* GeV3OS4 (C2/m, monoclinic): r²SCAN+rVV10 computed direct gap E_g^dir 0.18 eV
* BaLaO2 (R-3m): r²SCAN+rVV10 net spin moment 0.00 μB/atom
* LuVBi2 (P21/m, monoclinic): r²SCAN+rVV10 net spin moment 0.00 μB/atom
* SrCuIn5 (P4/nmm, tetragonal): r²SCAN volume 26.2 A^3/atom
* FeRu (R-3m, rhombohedral): r²SCAN highest magnetic moment on any atom 2.99 Bohr magnetons, net magnetization 0.00 T, modulus of the electron spin polarization P(E_F) 0.00 %, energy change from FM to the most stable non-FM ordering -98 meV per magnetic atom
* Cs5BaMg6Mn6Bi12 (Pmmm, orthorhombic): r²SCAN shear modulus μ 12 GPa, modulus of elasticity 31 GPa
* Cu5CoSc6O13 (P3m1, trigonal): r²SCAN+U (remark: the magnetic order is undecided) highest magnetic moment on any atom 1.69 Bohr magnetons, net magnetization 0.00 T
* Li5MgSbTe2 (P-3m1, trigonal): r²SCAN+rVV10 volume 23.3 A^3/atom
* Ca2TiVN4 (P4mm): r²SCAN computed E_gap 0.05 eV
* Sr2C2S (R-3m, rhombohedral): r²SCAN+rVV10 net spin moment 0.00 μB/atom
* SrAu4S3 (R-3c): r²SCAN+rVV10 net spin moment 0.00 μB/atom
* RhOSe (Iba2, orthorhombic): r²SCAN+rVV10 formation energy from the elements -0.68 eV per atom
* Co2Ga (I4/mmm): r²SCAN volume 11.7 A^3/atom
* Ti3Mo (R-3m, rhombohedral): r²SCAN shear modulus μ 34 GPa, modulus of elasticity 94 GPa
* MnCo2B (Amm2, orthorhombic), (1 0 4)-oriented surface: r²SCAN surface energy σ 2.17 J/m²
* AlVO4 (P2/c, monoclinic): DD-r²SCANH DD-r²SCANH E_g(min. direct) − E_g(fundamental) 0.05 eV
* GdIrO3 (I4/mmm, tetragonal): r²SCAN computed E_gap 0.00 eV
* CaHf(BO3)2 (R-3, rhombohedral): r²SCAN incompressibility 125 GPa
* YScMnNiIr (Cc, monoclinic): r²SCAN net spin moment 0.00 μB/atom
* RuTaO5 (P2/c, monoclinic): r²SCAN+rVV10 highest magnetic moment on any atom 1.05 Bohr magnetons, net magnetization 0.00 T, energy change from FM to the most stable non-FM ordering -162 meV per magnetic atom
* Ca2GaSnN3 (P21/m, monoclinic): r²SCAN volume 15.4 A^3/atom
* YCrNbO6 (Pna21, orthorhombic): r²SCAN+U volume 11.4 A^3/atom
* GeC (C2/m, monoclinic): r²SCAN+rVV10 volume 16.1 A^3/atom
* Mn3TiN3 (Pm-3m, cubic): r²SCAN volume 10.3 A^3/atom